DFT results

| crystal | space group | case | theory | remark | calculated energy gap [eV] | measured |
|---|---|---|---|---|---|---|
| CdSeO4 (cadmium selenate) | Pmn2_1 | - | r2SCAN | - | 2.96 | - |
| MoNiRu | P-6m2 | - | HSE06 | - | 0.00 | - |
| ZnAu2SiSe2S2 | C2 | fixed Ag2ZnSiSe2S2 cell | HSE06 | doubtful: this method may have relaxed the cell to another structure than the given one | 1.96 | - |
| ZrSiC2 | P3m1 | at 2.5 gigapascals | SOGGA11 | - | 0.98 | - |
| Pt2Ti2GeSi | R3m | ε_biax = -3% in the (0001) plane, all other strains zero | HSE06 | - | 1.64 | - |
| chalcopyrite zinc silicon nitride | - | at 15 gigapascals | PBEsol+U | - | 3.32 | - |
| KClF | I4/mmm | - | r2SCAN+D4 | - | 3.16 | - |
| Pd2ScMg2 | C2/m | uniaxial strain ∥ [001]: +1.6% | HSE06 | - | 0.00 | - |
| CdInAs2 | P2/m | - | PBEsol | - | 0.00 | - |
| Al3Co2Sr | P6/mmm | - | HSE06 | - | 0.00 | - |
| InAl3Si2S2 | C2 | - | QSGW | - | 2.04 | - |
| Sn3InAg2 | Fmm2 | - | PBEsol | - | 0.00 | - |
| MgRuIrSn | Imm2 | - | HISS | - | 0.00 | - |
| Zn2C | P63/mmc | on the lattice of Al2C | PBEsol | - | 0.00 | - |
| MgAg2SnTe4 | P-42m | - | HSE06 | - | 0.22 | - |
| LaNiBi | F-43m | - | HISS+SOC | - | 0.37 | - |
| TaHfScO6 | P4_2nm | - | HSE06 | - | 5.11 | - |
| KCs3Se2 | P-4m2 | fixed Cs3KS2 cell | PBEsol0 | - | 3.38 | - |
| SnCdTeO6 | P312 | fixed CdGeTeO6 cell | BEEF-vdW | - | 1.89 | - |
| InPdZrLi | F-43m | - | SCAN | - | 0.76 | - |
| NaLi5TePo2 | Imm2 | - | HSE06 | - | 2.80 | - |
| Ti2SSe3 | C2/m | fixed Hf2SSe3 cell | LDA | - | 0.00 | - |
| wurtzite cadmium monosulfide | P6_3mc | uniaxial strain ∥ [11-20]: +2% | TASK | - | 2.68 | unstrained CdS (hexagonal, P63mc): band gap = 2.42 eV |
| Al2GaInN4 | Amm2 | - | LC-ωPBE | doubtful: the run may have ended in a false, metastable or unconverged electronic or spin state | 8.24 | - |